Computed values

1. a-Al2O3 (7.2 OH/nm²), C atom (bonded to 3 H and N; one of 6 alike) of intact adsorbed SiH(NMe2)3, coverage 0.90 per nm²: r2SCAN on r2SCAN+rVV10 geometries (remark: one small patch, and a learned potential made the glass; the surface is metastable, as it has a lower form) ground-state Bader charge of C 0.33 e, atoms-in-molecules (AIM) charge on C with the core vacancy present and its charge counted -0.79 e, number of electrons gained by the adsorbate on core-hole formation from Bader analysis, which overestimates the charge transfer 0.07, range of initial-state C 1s core-level shifts among like atoms (max − min) 0.35 eV
2. bare (001) surface of C54-TiSi2, C atom (in C4F5; bonded to F and 2 C) of reacted octafluorocyclobutane (split into F (on Ti), C4F5 (on Ti) and 2 × F (on Si and Ti)), coverage 0.64 per nm²: r2SCAN on r2SCAN+rVV10 geometries (remark: the thin slab distorts; the surface is metastable, as it has a lower form; other products may be lower) ground-state Bader charge of C 0.51 e, atoms-in-molecules (AIM) charge on C with the core vacancy present and its charge counted -0.47 e, number of electrons gained by the adsorbate on core-hole formation from Bader analysis, which overestimates the charge transfer 0.73
3. Ru(0001), with a quarter layer of O in hcp hollows (2×2), C atom (bonded to H and 2 C; one of 3 alike) of intact adsorbed pyridine, coverage 0.99 per nm²: r2SCAN on r2SCAN+rVV10 geometries ground-state Bader charge of C 0.11 e, atoms-in-molecules (AIM) charge on C with the core vacancy present and its charge counted -1.27 e, number of electrons gained by the adsorbate on core-hole formation from Bader analysis, which overestimates the charge transfer 0.74, range of initial-state C 1s core-level shifts among like atoms (max − min) 0.29 eV
4. clean CoSi2(111) with the surface stacking sequence Si/Co/Si, C atom (bonded to 3 H and Si; one of 3 alike) of intact adsorbed SiMe3(OMe), coverage 0.91 per nm²: r2SCAN on r2SCAN+rVV10 geometries ground-state Bader charge of C -0.82 e, range of initial-state C 1s core-level shifts among like atoms (max − min) 0.29 eV